{"compound": "quartz (SiO2)", "space_group": "P3221, #154", "system": "carbon-on-silicon substitution, spin magnetic moments of 1 and 0 μB in charge states +1 and 0, respectively", "method": "HSE06", "remark": "one vibration describes it poorly; from an extrapolated curve; such values missed their lab check", "dimensionless Huang–Rhys coupling constant S for the defect relaxing in charge state +1 from its charge 0 geometry": 68}
{"compound": "monoclinic HfO2", "space_group": "P21/c", "system": "Ru on Hf's site, net spin 1 μB at charge -3 and 0 μB at charge -4, in a metastable form at charge -3", "method": "DD-r2SCAN", "remark": "one charge is never the lowest (negative U); a lower electronic state was found; one vibration describes it poorly; such values missed their lab check", "dimensionless Huang–Rhys coupling constant S for the defect relaxing in charge state -3 from its charge -4 geometry": 65, "effective mode energy in charge state -3, one-dimensional -3/-4 configuration coordinate [meV]": 25, "dimensionless Huang–Rhys coupling constant S for the defect relaxing in charge state -4 from its charge -3 geometry": 68, "effective mode energy in charge state -4, one-dimensional -3/-4 configuration coordinate [meV]": 25}
{"compound": "β-Si3N4", "space_group": "P63/m", "system": "Ge on N's site, on the N site with 3 Si neighbours at a mean 1.73 Å, net spin 0 μB at charge +3 and 1 μB at charge +2, in a metastable form at charge +3", "method": "DD-r2SCAN", "remark": "a lower electronic state was found; one charge is never the lowest (negative U); one vibration describes it poorly; such values missed their lab check", "dimensionless Huang–Rhys coupling constant S for the defect relaxing in charge state +3 from its charge +2 geometry": 31, "effective mode energy in charge state +3, one-dimensional +3/+2 configuration coordinate [meV]": 37, "dimensionless Huang–Rhys coupling constant S for the defect relaxing in charge state +2 from its charge +3 geometry": 45, "effective mode energy in charge state +2, one-dimensional +3/+2 configuration coordinate [meV]": 39, "luminescence band width at 0 K for capture of an electron by the defect with charge +3 [eV]": 0.49}